Simulation summary

When a 2D slab of In3Se2S (space group Cm, No. 8) (1 layer) is calculated with PBE+D3(BJ), the ΔH_f is -0.46 eV per atom.
We ran r2SCAN on GaB3P4 (space group P-43m) (remark: doubtful: it includes the strain energy of another functional's geometry) and found that its ΔH_f is -0.27 eV per atom.
We ran PBE+D3 on BiSbTe3 (space group Cm, No. 8) (remark: doubtful: it includes the strain energy of another functional's geometry) and found that its ΔH_f is -0.18 eV per atom.
We ran PBE on Nb4TaC2N3 (space group Pm) and found that its ΔH_f is -0.82 eV per atom.
We ran PBE+D3(BJ) on Sn3SeS5 (space group R3, No. 146) and found that its ΔH_f is -0.50 eV per atom.
When FeTi2S4 (space group C2/m, No. 12) is calculated with PBEsol (remark: doubtful: it includes the strain energy of another functional's geometry), the ΔH_f is -1.27 eV per atom.
When SrCaHf2O4F4 (space group Pm, No. 6) is calculated with PBE, the ΔH_f is -3.55 eV per atom.
When KNaI2 (space group R-3m) is calculated with PET-OMat-S (machine-learned potential), the ΔH_f is -1.48 eV per atom.
When WMoB4 (space group R3m, No. 160) is calculated with PBE (remark: doubtful: it includes the strain energy of another functional's geometry), the ΔH_f is -0.41 eV per atom.
When Mo2S3Se (space group P21/m, No. 11) is calculated with r2SCAN+D3(BJ), the ΔH_f is -0.98 eV per atom.
We ran MACE-MPA-0 (machine-learned potential) on Mg2CdAs2 (space group P-4m2, No. 115) and found that its ΔH_f is -0.37 eV per atom.
When SnSiGe4C6 (space group Cm, No. 8) is calculated with PBEsol, the ΔH_f is 0.39 eV per atom.
We ran PBE on CoPtGe2 (space group Pmn21, No. 31) and found that its ΔH_f is -0.33 eV per atom.
We ran SevenNet-l3i5+D3(BJ) (machine-learned potential) on HgSb2O6 (space group P-31m, No. 162) and found that its ΔH_f is -1.23 eV per atom.
We ran r2SCAN on Hf5WMo2N8 (space group Pm, No. 6) and found that its ΔH_f is -1.25 eV per atom.
When Hf2Te3S3 (space group Pm, No. 6) is calculated with PET-OMat-S (machine-learned potential) (remark: doubtful: it includes the strain energy of another functional's geometry), the ΔH_f is -0.84 eV per atom.
We ran PBE on Li2HgI4 (space group P-42m, No. 111) and found that its ΔH_f is -0.94 eV per atom.
We ran SevenNet-0 (machine-learned potential) on Ta5NbC6 (space group C2/m) and found that its ΔH_f is -0.62 eV per atom.
We ran PBE+D3(BJ) on CdI2-type platinum diselenide and found that its ΔH_f is -0.38 eV per atom.
When Ba2SnAs2 (space group Cmc21, No. 36) is calculated with PBEsol, the ΔH_f is -0.92 eV per atom.
We ran LDA on ZrBr3Cl (space group P1, No. 1) (remark: doubtful: it includes the strain energy of another functional's geometry) and found that its ΔH_f is -1.78 eV per atom.
We ran PBE on Zn2SiGeP4 (space group I-4, No. 82) and found that its ΔH_f is -0.28 eV per atom.
When Ru2Ir2CuAl3 (space group I-4m2) is calculated with PET-MAD-S 1.6 (machine-learned potential), the ΔH_f is -0.60 eV per atom.
When Sn2GeSi3C6 (space group P-62m) is calculated with r2SCAN+rVV10, the ΔH_f is 0.84 eV per atom.
We ran PBE on Pd2GeSi (space group Pmn21, No. 31) and found that its ΔH_f is -0.49 eV per atom.
When VPtSe2Te2 (space group Cm, No. 8) is calculated with PBE+D3(BJ), the ΔH_f is -0.42 eV per atom.
When TiCoSi4 (space group Amm2, No. 38) is calculated with r2SCAN+rVV10 (remark: doubtful: it includes the strain energy of another functional's geometry), the ΔH_f is -0.22 eV per atom.
When HInO2 (space group Pmn21) is calculated with PBE+D3 (remark: doubtful: it includes the strain energy of another functional's geometry), the ΔH_f is -1.42 eV per atom.
We ran r2SCAN on Y2Lu2S5O (space group C2, No. 5) and found that its ΔH_f is -2.55 eV per atom.
When InGa3As2Sb2 (space group P3m1, No. 156) is calculated with PET-MAD-S 1.6 (machine-learned potential), the ΔH_f is -0.25 eV per atom.
When Na3Li3Cl4I2 (space group P2/m, No. 10) is calculated with PBE (remark: doubtful: it includes the strain energy of another functional's geometry), the ΔH_f is -1.70 eV per atom.
We ran MACE-MPA-0 (machine-learned potential) on IrRu2NiGe2 (space group P-4m2, No. 115) and found that its ΔH_f is -0.11 eV per atom.